Cu1 Hf1 Sc1, (100)-cut slab, approximately 8 Å thick, with Ni on the outermost Cu sites
functional: r2SCAN
computed energy band gap: 0.00 eV

A15 Mo₃Sn (space group Pm-3n), substitutional copper impurity at the molybdenum site (CuMo), 1 out of 24
functional: rev-vdW-DF2
remark: doubtful: it includes the strain energy of another functional's geometry
energy of substitution: 1.10 eV

Ge1 Rh2 Si1 Zn4 (space group P-6m2), (11-20) surface plane, film 10.2 angstroms in thickness
functional: PBEsol
remark: doubtful: the cells may differ in a second way, such as a distortion that only some of them made, so their differences needn't come from the stated change
γ_surf: 1.48 J/m^2

Ge1 Hf2 (space group I4/mcm), substitutional iron impurity at the germanium site (FeGe), 1 out of 8
functional: r2SCAN
unit-cell parameter a: 6.553 angstrom
c: 5.330 angstrom
average distance from the dopant site to its 10 nearest neighbors: 2.722 angstrom
change in average atomic volume: -0.601 %

C1 Mo2 N2 Ta1 (space group P-6m2), (11-20) surface plane, film 4.3 angstroms in thickness
functional: HSE06
computed energy band gap: 0.00 eV

RbCrVCl6 (space group P312), (11-20) surface, 6.2 Å film
functional: HSE12s
ionisation energy: 7.17 eV

MgSO4 (space group I-4), (100) surface, 5.2 Å film
functional: r2SCAN
computed minimum direct band gap: 6.367 eV

Cd4 S5 Te2 Zn3 (space group R3m), neutral missing sulfur atom (VS) (site 3 of 5), 42-atom supercell, referenced to the pure elements
functional: PET-OMat-S (machine-learned potential)
defect formation energy: 2.45 eV